Simulation summary

| Compound | Case | Functional | Remark | Energy of the segregated solute minus that of the solute on a substitutional site in bulk Mo [eV] |
|---|---|---|---|---|
| Cu at the [1-10] Σ11 (332) symmetric tilt grain boundary in bcc Mo | Mo-site substitution, d = 2.5 Å from the GB plane, GB area per solute 0.93 nm² | r2SCAN | this method missed its lab check | -0.34 |